{"formula": "Pnma Rh2Si(010) under a thin melt-quenched Al2O3 layer", "case": "layer of 50 atoms per nm², mean of 2 samples, 80 Å² surface cell", "xc": "r2SCAN + Boltzmann transport", "remark": "this method missed its lab check on pure metals; a learned potential made the layer; a wider cell would probably scatter more", "diffuse scattering fraction 1 - p (0 for specular scattering)": 0.671, "direction-averaged (ρ − ρ_bulk)·d per surface of a thick film [μΩ cm nm]": 15.78, "Δρ·d per surface, thick-film limit, I ∥ [100] [μΩ cm nm]": 20.84, "Δρ·d per surface, thick-film limit, I ∥ [001] [μΩ cm nm]": 10.71}
{"formula": "Ti(cyclo[CCHCHCHCH]) adsorbed on Al-terminated γ-TiAl(110)", "xc": "RPBE//rev-vdW-DF2", "remark": "the same calculation in rev-vdW-DF2 missed its lab check", "formation energy E_f with respect to solid titanium and gaseous CH4 and H2 [eV]": 5.77}
{"formula": "amorphous In-Ga-Zn-O (In:Ga:Zn = 4:2:3)", "case": "Zn atom (bonded to 4 O; to 5 O without the defect; 2.73 Å from the defect) at interstitial H (charge -1; as a hydroxyl; nearest metals Zn at 2.3 Å, Ga at 2.3 Å, Zn at 2.6 Å, Zn at 2.7 Å and In at 2.7 Å)", "xc": "HSE06 on r2SCAN geometries", "remark": "such values missed their lab check; a learned potential made the glass; metals trap two of the electrons, and in HSE06 such forms are almost never as stable as charge +1", "C_Q(⁶⁷Zn) [MHz]": 35.3}
{"formula": "Ru(CH3CH)/Ru(0001)", "xc": "r2SCAN+rVV10//rev-vdW-DF2", "remark": "the same calculation in rev-vdW-DF2 missed its lab check", "formation energy E_f with respect to solid ruthenium and gaseous CH4 and H2 [eV]": 2.49}
{"formula": "IrF* → Ir* + F* on C-precovered Ir(111) (3.9 C/nm²)", "case": "1.03 nm² cell", "xc": "rev-vdW-DF2", "remark": "this method puts whole depositions too far uphill; the search may have missed a lower arrangement of the layer", "ΔE of reaction with adsorbates at infinite separation [eV]": 1.37}
{"formula": "B20 RhSi", "xc": "DFT-r2SCAN", "remark": "not checked against measurements", "product of bulk resistivity and electron mean free path, ρ₀λ, for constant mean free path [×10⁻¹⁶ Ω m²]": 76.5}
{"formula": "gaseous AgS", "case": "name: silver monosulfide", "xc": "ωB97X-D3(BJ)", "Hirshfeld partial charge on silver [e]": 0.33, "Hirshfeld partial charge on sulfur [e]": -0.33, "Hirshfeld spin density on Ag": 0.05, "Hirshfeld spin density on S": 0.95}
{"formula": "the reaction C2H4* → 2 CH2* on W(110)", "xc": "rev-vdW-DF2", "remark": "not checked against measurements", "ΔE of reaction with adsorbates at infinite separation [eV]": -0.39}
{"formula": "bare Mo(110) versus amorphous Al2O3 with 7.2 F per nm²", "case": "initial uptake of MoF6 with no inhibitor, precursor at 10 Pa", "xc": "transition-state theory on optB88-vdW//r2SCAN+rVV10 (no better than guessing on published processes)", "remark": "r2SCAN+rVV10 missed its lab check on sticking probabilities; first steps on ideal surfaces, not a film's selectivity; one patch of a glass that a learned potential made; the limits are for a further step that takes 1 s or no time; the slab has a lower form; this approach missed its lab check on selectivity; uptake on Mo(110) may be too high; uptake on fluorinated Al2O3 is rough", "lower limit of log10 of the uptake rate on Mo(110) over that on fluorinated Al2O3 (400 °C)": 0.0, "lower limit of log10 of the uptake rate on Mo(110) over that on fluorinated Al2O3 (550 °C)": 0.0, "upper limit of log10 of the uptake rate on Mo(110) over that on fluorinated Al2O3 (400 °C)": 2.5, "upper limit of log10 of the uptake rate on Mo(110) over that on fluorinated Al2O3 (550 °C)": 5.0}
{"formula": "clean (110) surface of molybdenum", "case": "reaction aniline → C6H6N* + H* (by C-H scission), 1.12 nm² cell", "xc": "r2SCAN+rVV10", "dTS(C–H) of the bond cleaved in the reaction [Å]": 1.66, "lower bound on the magnitude of the imaginary vibrational frequency at the transition state [cm^-1]": 1137}
{"formula": "Cu self-diffusion along the coincidence interface of Cu(111) with two sheets of graphene", "case": "matched at 12:13 surface cells, rotated by 16.1°, graphene strained by -1.5% and -1.5%", "xc": "rev-vdW-DF2", "remark": "the same calculation in r2SCAN missed its lab check; an idealized interface", "vacancy formation energy of Cu [eV]": 0.82, "Cu self-interstitial atom formation energy [eV]": 0.89}
{"formula": "amorphous Al2O3 on amorphous SiO2", "case": "O vacancy with added F (charge +1; 0.3 Å into the amorphous Al2O3 from the interface; nearest its centre are F at 0.0 Å, Si at 1.6 Å and Al at 2.0 Å) in a stack", "xc": "PBEsol on HSE06 geometries", "remark": "atoms' shifts narrowly missed their lab check; one small model of the interface; includes a wider rearrangement of the stack", "initial-state Si 2p binding energy shift due to the defect, for a single atom 1.6 Å from the defect centre [eV]": 1.87, "initial-state Al 2p binding energy shift due to the defect, for a single atom 2.0 Å from the defect centre [eV]": 1.63, "defect-induced initial-state O 1s binding-energy shift for one atom 2.5 Å from the defect center (lower-valued of 2 site types at that distance) [eV]": 0.67, "defect-induced initial-state O 1s binding-energy shift for one atom 2.5 Å from the defect center (higher-valued of 2 site types at that distance) [eV]": 1.26, "defect-induced initial-state O 1s binding-energy shift for one atom 2.6 Å from the defect center (lower-valued of 2 site types at that distance) [eV]": 1.17, "defect-induced initial-state O 1s binding-energy shift for one atom 2.6 Å from the defect center (higher-valued of 2 site types at that distance) [eV]": 1.26}
{"formula": "gaseous hexane", "case": "C atom (bonded to 2 H and 2 C; the lower in binding energy of 2 such; one of 2 alike), isolated molecule", "xc": "r2SCAN ΔSCF on r2SCAN+rVV10 geometries", "C 1s core-electron binding energy (CEBE) relative to vacuum after calibration to a single measured line [eV]": 290.27, "ΔBE(C 1s) vs. gas-phase CH4 (reference C bonded to 4 H) [eV]": -0.58, "C 1s binding-energy shift excluding final-state relaxation, relative to C coordinated to 4 H in gaseous CH4 [eV]": 0.30, "C 1s final-state shift (screening part only) vs. C bonded to 4 H in CH4(g) [eV]": -0.88}
{"formula": "β-Ga2O3", "case": "As_O center, on the O site with 3 Ga neighbours at a mean 1.87 Å, net spin 1 μB at charge +2 and 0 μB at charge +1, in a metastable form at charge +2", "xc": "HISS + one-dimensional multiphonon theory with HSE06 coupling", "remark": "one charge is never the lowest (negative U); from an extrapolated curve; other routes probably dominate; depends on where the coupling is taken; such values missed their lab check badly, and real capture can be far faster", "direct nonradiative multiphonon electron capture cross section at T = 300 K, initial charge state +2 [cm²]": 5.9e-24}
{"formula": "amorphous Al2O3", "case": "one Kr atom, at one cell's bottleneck, in a ring of 5 Al and 5 O atoms, centred 1.26 Å from the nearest atom of the undisturbed glass, closest contact Kr to O 2.41 Å, at the transition state", "xc": "r2SCAN+rVV10", "remark": "a learned potential made the glass; bonds of the glass change", "Bader atomic charge Q(Kr) [e]": -0.07, "maximum displacement d_max of any glass atom [Å]": 1.50, "distortion energy of the glass matrix [eV]": 3.06, "residual deformation energy of the host after guest removal [eV]": 0.64}
{"formula": "ZnO", "case": "Cu_Zn-V_Zn, charge +1, spin 2, about C1 symmetry, nucleus: O with 1 Cu at 1.90 Å and 3 Zn at 2.01 to 2.03 Å, 1.9 Å from the atom with the most spin, mean of 2 alike", "xc": "DFT-HSE06", "remark": "the ground state is unsure; sensitive to the k-mesh", "¹⁷O A_iso [MHz]": -12.9, "b(¹⁷O) in A∥ = a + 2b [MHz]": -8.70, "CQ(¹⁷O) [MHz]": -4.19, "EFG asymmetry parameter η": 0.11, "net spin within the atom's Voronoi cell [electrons]": 0.218, "atomic s spin population ρs (PAW sphere) [electrons]": 0.008}
{"formula": "the gas-phase dissociative ionization e⁻ + Sn(iPr)(NMe2)3 → Sn(NMe2)3 + iPr⁺ + 2 e⁻", "xc": "ωB97M-V//ωB97X-D3(BJ)", "remark": "not checked against measurements", "thermochemical onset at 0 K [eV]": 9.64}
{"formula": "Ti2CN", "sg": "#141", "case": "Cu_i center, an ordered alloy", "xc": "DFT-r2SCAN", "partial charge on copper from Bader analysis [e]": 0.34, "Cu magnetic moment [μB]": 0.0, "V_rel [Å^3]": 17.3, "minimum Cu-N distance [Å]": 1.93, "minimum Cu-C distance [Å]": 1.94, "minimum Cu-Ti distance [Å]": 2.18}
{"formula": "surface reaction cyclo[CH2CH2CH2CH2CH2](ads) → cyclo[CH2CH2CH2CH2CH](ads) + H(ads) on IrSi(011) (Si termination, b < a < c setting)", "xc": "rev-vdW-DF2", "length of the breaking C-H bond in the transition state [Å]": 1.44, "abs(ν_imag) at the TS, rigid slab [cm^-1]": 1192, "total net Bader charge of the adsorbed species in the TS geometry [e]": -0.26, "ZPE(TS) − ZPE(reactant state) [eV]": -0.13}
{"formula": "HfF4(100) with one added HfF4 unit", "case": "ligand transfer F* + SiCl4 → Cl* + SiFCl3, which hands Cl to the added Hf atom (originally bonded to 6 F), 1.52 nm² cell", "xc": "transition-state theory on ωB97M-V//r2SCAN+rVV10", "remark": "r2SCAN+rVV10 missed its lab check on barriers", "common logarithm of the reaction frequency per free site in s⁻¹ at 150 °C, gas supplied at 1 Torr": -1.8, "common logarithm of the reaction frequency per free site in s⁻¹ at 250 °C, gas supplied at 1 Torr": -1.4, "common logarithm of the reaction frequency per free site in s⁻¹ at 350 °C, gas supplied at 1 Torr": -1.2, "log10 of the first-order rate constant in s⁻¹ for reaction of the adsorbed reactant at 150 °C": 2.7, "log10 of the first-order rate constant in s⁻¹ for reaction of the adsorbed reactant at 250 °C": 4.3, "log10 of the first-order rate constant in s⁻¹ for reaction of the adsorbed reactant at 350 °C": 5.4}
{"formula": "diamond cubic Si", "sg": "Fd-3m", "case": "B on Si's site next to Ga on Si's site, in its lowest form at each charge", "xc": "DD-r2SCAN", "remark": "the pair may not be bound", "charge-state transition level (-/2-) referenced to the VBM [eV]": 0.44, "dε(-1/-2)/dP, referenced to the VBM [meV/GPa]": -9, "shift per unit pressure of the (-1/-2) trap depth measured from the conduction band edge, EC − ET [meV/GPa]": -8}
{"formula": "orthorhombic Hf0.5Zr0.5O2 MIM capacitor with (111)-oriented TiN electrodes, 5.6 added O atoms per nm² and one N replaced by Cl", "case": "0.9 Å inside the electrode from interface 1, at a site bonded to 6 Ti, 6.3×10¹³ per cm²", "xc": "DFT-r2SCAN", "remark": "one site in one model; not checked against measurements", "defect formation energy at the electrode Fermi level, referenced to Cl2 and N2 molecules [eV]": 4.55}
{"formula": "NaCl-type GaN with Yb substituting 25% of the cations", "case": "stress-free, one quasi-random Ga36Yb12N48 cell", "xc": "r2SCAN+rVV10", "effective coordination of Ga atoms": 5.1, "average bond length of Ga [Å]": 2.098, "effective coordination of Yb atoms": 5.8, "average bond length of Yb [Å]": 2.299, "effective coordination of N atoms": 5.1, "average bond length of N [Å]": 2.136}
{"formula": "methyl-functionalized amorphous SiO2 (model of SiOCH) with 2.8 Si-CH3/nm² and 1.4 OH/nm²", "case": "reaction O-H* + SiMe2(C2H4CF3)(NMe2) → O-SiMe2(C2H4CF3)* + HNMe2 (SiMe2(C2H4CF3)(NMe2) = (dimethylamino)dimethyl(3,3,3-trifluoropropyl)silane), 1.45 nm² cell", "xc": "HSE06-D3(BJ)//r2SCAN+rVV10", "remark": "r2SCAN+rVV10 missed its lab check on barriers; one patch of a glass that a learned potential made; the slab may have a lower form", "activation barrier from the adsorbed state [eV]": 0.56, "energy of the transition state with respect to the separated reactants [eV]": -0.39}